Na3TbY2Te6 (C2/m); HSE06 (remark: 4f levels left out); calculated band gap E$_{g}$ 1.80 eV